First-principles data

Calculations on the dimerized surface with H3C–Si–Si(O)(O)–F units at an applied strain of −0.5% with Quantum ESPRESSO (PBE, equivalent core) yield a shift in 2p binding energy of the Si atom on the left of 0.56 eV.
With r2SCAN meta-GGA, we obtain for a (110)-oriented Ra1 Rh2 surface [P4332, no. 212] an electron work function of 2.34 eV.
With HSE06 hybrid DFT, we obtain for Ba1 Mg2 Sb2 [P-3m1, no. 164] a calculated bandgap of 1.37 eV.
With r2SCAN meta-GGA, we obtain for a (011)-oriented F3 Li1 Pb1 surface [Amm2, no. 38] (remark: may be polar) a surface energy per unit area of 0.52 J/m^2.
With r2SCAN meta-GGA, we obtain for CsAc2Ag5Au [P-6m2] a density of 8.15 g/cm3, a decomposition energy (negative if stable) of 19 meV per atom, an E_coh per atom of 3.13 eV per atom and a Fermi-level density of states of 0.72 per eV per atom.
With r2SCAN+rVV10, we obtain for sodium yttrium bromide [P-31c, no. 163] an average volume per atom of 29.3 Å3/atom.
Calculations on a (101)-oriented FeB-type LaCu surface with r2SCAN meta-GGA yield an electron work function of 2.36 eV.
With DFT (PBE), we obtain for La1 Pt1 [P63/mmc, no. 194] a total magnetic moment per atom of 0.00 μB per atom.
Calculations on Cu1 P1 S4 Tl2 [C222, no. 21] with rev-vdW-DF2 yield an E_form of -0.35 eV per atom.
With r2SCAN meta-GGA, we obtain for Rh2As [Fm-3m] a calculated bandgap of 0.00 eV.
With VASP (HSE06 on PBE+U geometries), we obtain for the Ba–O complex in 250-nm-thick Ga17In19N36 with a doping concentration of 1×10¹⁷ cm⁻³ a defect energy level relative to the valence band maximum of 0.6745 eV and an open-circuit voltage (V_OC) of 1.03 V.
With r2SCAN+rVV10, we obtain for Cs1 F2 Tl1 [P21/c, no. 14] an average volume per atom of 23.9 Å3/atom.